{"formula": "La₂MnSbO₇", "sg": "Imma, no. 74", "xc": "r2SCAN", "computed gap between occupied and unoccupied bands at the sampled k-points (may overestimate the band gap, reported as 0 below 0.1 eV) [eV]": 0.00}